[PBEsol + Landauer transport] θ-CuAl2 symmetric tilt grain boundary (112)[1-10] with substitutional Si on Cu sites, GB solute coverage = 1.21 atoms nm⁻² (remark: the same calculation in r2SCAN missed its lab check on pure metals' clean boundaries; may include another fault beside the boundary; a lower structure may exist; the solute hardly binds there; the solute's site lies off the boundary plane; may not be converged): segregation-induced change in GB specific resistance = 0.061 fΩ m², ASR (area-specific resistance) = 0.577 fΩ m², mean electron reflection probability = 37.2 %, Landauer G/A = 0.6455 ×10¹⁵ S/m²
[r2SCAN + Landauer transport] Si at the Σ5 (210)[001] symmetric tilt grain boundary in fcc Rh, substituting for Rh, 1.24 solute atoms per nm² (remark: this method missed its lab check on pure metals' clean boundaries; may not be converged): segregation-induced change in GB specific resistance = 0.083 fΩ m², ASR (area-specific resistance) = 0.392 fΩ m², mean electron reflection probability = 48.1 %, Landauer G/A = 1.225 ×10¹⁵ S/m²